DFT results

Q: What does DFT-PBEsol give for La2NiSi3 in Pmm2, #25 (at the lattice parameters of Sr2NiSi3)?
A: The phonon-limited resistivity at 300 K is 57.6 μΩ cm.